Computed values

crystal	symmetry	case	method	remark	EA [eV]
Se1 Te2	P63mc	2D slab, 2 layers thick	HSE06+D3(BJ)	doubtful	5.24
O4 Ta1 Y1(110) surface	I41md	7.3 Å thick	DFT-PBEsol	-	3.58
Mg2ZnO3	-	(001) film, about 13 Å thick ({100} on the underlying cubic axes)	DFT (r2SCAN)	-	3.01
half-Heusler LiMgN(110) surface	-	3.5 Å thick	sX-LDA	-	2.25
Br2 Sn1	P-3m1	2D slab, 4 layers thick	MS-PBEl	-	4.03
Ba2CdBi2	Cmc21	(100) surface, 5.0 Å film	DFT (r2SCAN)	-	1.59
Cs2PoI6	Fm-3m	(111) surface, 13.5 Å film	HSEsol	-	3.94
Bi2O2Se	C2/c	(100) surface, 4.1 Å film	DFT-PBEsol	-	2.87
Br1 Cl1 Pb1(110) surface	Pnma	5.9 Å thick	HSEsol	-	3.11
As2 Zn1(001) surface	P43212	19.3 Å thick	DFT (r2SCAN)	-	3.56
Ag2 Br1 Cl1(010) surface	Fmm2	17.7 Å thick	HSEsol	-	4.12
Li1 P1 Sr1(11-20) surface	P-6m2	6.4 Å thick	DFT-PBEsol	-	3.06
As2 Na1 Pb2 Rb1(11-20) surface	P3m1	4.3 Å thick	AM05	-	1.55
Cu2 Ga1 In1 Se2 Te2(100) surface	C2	5.9 Å thick	HISS+SOC	-	3.57
Ca1 Co1 H6 Na1(110) surface	F-43m	9.8 Å thick	DFT-PBEsol	-	2.87
Na2AgAuTe2	P-6m2	(11-20) surface, 4.7 Å film	DFT-PBEsol	-	3.01